First-principles data

r²SCAN+rVV10 gives yttrium hydroxide (Y(OH)3) in Pmn2_1 a net magnetic moment of 0.0 μB/atom.
r²SCAN gives RbBeVS4 in I-4 a net magnetic moment of 0.0 μB/atom.
r²SCAN predicts that CaYTa2N4 in Pnnm has a net magnetic moment of 0.0 μB/atom.
vdW-DF3-opt2 predicts that PdSeS in Pc has a net magnetic moment of 0.0 μB/atom.
r²SCAN gives ordered Zr0.5Ti0.5Te2 in P2/m a net magnetic moment of 0.0 μB/atom.
PBE gives CsMnF4 in I4/mcm a net magnetic moment of 0.0 μB/atom.
r²SCAN+rVV10 gives Mg2SeBr2 in P-3m1 a net magnetic moment of 0.0 μB/atom.
r²SCAN predicts that ordered CaCd1.5Zn0.5 in R-3m has a net magnetic moment of 0.0 μB/atom.